Simulation summary

Within MACE-MPA-0 (machine-learned potential), BaLa4O9Sr2 in R3, rhombohedral is found to have a bulk modulus of 84 GPa.

Within DFT (r2SCAN), AlAs3Ga3P in Pmm2, orthorhombic (+1.5% biaxial strain in the (001) plane) is found to have a lowest optical phonon at the zone centre (negative if imaginary) of 74.01 cm⁻¹.

AsGa4N2Sb in P3m1, trigonal was studied in MACE-MPA-0 (machine-learned potential), where its elastic constant C11 equals 64.78 GPa, its elastic constant C12 equals 20.97 GPa, its elastic constant C13 equals 20.09 GPa, its elastic constant C33 equals 73.73 GPa and its elastic constant C44 equals -0.33 GPa.

Within DD-PBE0, Cl4K3Rb in Cmmm, orthorhombic is found to have a calculated smallest direct gap of 8.763 eV.

Within evGW0@r2SCAN, B4N3P in Cm, monoclinic (-1.5% biaxial strain in the (001) plane, other dimensions held) is found to have a calculated smallest direct gap of 2.086 eV.

GaAl3As3Sb in Amm2 was studied in DFT-PBEsol, where its volume equals 24.3 Å³ per atom.

Within DD-r2SCANH, CGe in R3m, rhombohedral is found to have a calculated smallest direct gap of 4.483 eV.

Within hybrid DFT (HSE06), AlCaPt in P-62m, hexagonal is found to have an elastic constant C33 of 158.1 GPa, an elastic constant C44 of 48.85 GPa, a Poisson's ratio (Hill average) of 0.320, a longitudinal speed of sound in a polycrystal of 4.342 km/s, a transverse speed of sound in a polycrystal of 2.235 km/s and an elastic Debye temperature of 275.5 K.

BeTe in P42/mnm, tetragonal was studied in PET-OMAD-S (machine-learned potential), where its elastic Debye temperature equals 260.9 K.

Be2SSe in P-4m2, tetragonal (at 2 GPa) was studied in DFT (LDA), where its volume equals 14.7 Å³ per atom.

Within SOGGA, Al2LaNi2Sc in P-3m1, trigonal is found to have a volume of 18.2 Å³ per atom.

TiAgCu in I4mm was studied in DFT (r2SCAN), where its Drude plasma energy (along c) equals 2.692 eV, its resistivity times mean free path, ρλ (mean over directions) equals 18.24 10⁻¹⁶ Ω m², its resistivity times mean free path, ρλ (in the basal plane) equals 15.81 10⁻¹⁶ Ω m² and its resistivity times mean free path, ρλ (along c) equals 26.34 10⁻¹⁶ Ω m².

gamma-CuTi in P4/nmm, tetragonal (-1.5% biaxial strain in the (110) plane) was studied in DFT (r2SCAN) (remark: without LO-TO splitting), where its highest zone-center phonon equals 322 cm⁻¹.

Within DFT-PBEsol, InLiSe2 in I41/amd, tetragonal (remark: doubtful) is found to have a hole mass (harmonic mean over directions) of 0.565 m_e.

Co3LaPd2 in Cmmm, orthorhombic was studied in r2SCAN+rVV10, where its magnetic moment equals 0.84 μB per atom.

F6PdTl2 in Fm-3m, cubic (-0.75% uniaxial strain along [110]) was studied in HLE17, where its calculated band gap equals 1.39 eV.